Computed values

compound	case	method	remark	I_IR per cell (in-plane, x + y) [km/mol]
amorphous SiO2 surface with 4.1 OH groups per nm²	band of the Si-O stretch of OH bonded to Si (mixed with the motion of the slab's own bonds; bend of OH bonded to Si; one mode per cell) at the reacting site after the step O-H* + O-SiCl3* → (O)2SiCl2* + HCl (earlier: SiCl4 binds at O-H and loses Cl as HCl), in-plane cell area of 1.5 nm²	GGA-PBEsol	not checked against measurements; one small patch, and a learned potential made the glass; the product may have lower forms; rough, from few k-points	310
clean Si(001)-2×1	band of the Si-Si stretch of SiH2 bonded to two Si (mixed with the motion of the slab's own bonds; the lower in wavenumber of 2 such; one mode per cell) at the reacting site after the step SiH2(g) → SiH2* (at the two atoms of one dimer (bare Si and bare Si)), 2.4 nm² cell	GGA-PBEsol	not checked against measurements; the product may have lower forms; less sure, as it couples to atoms that were held; rough, from few k-points	3.6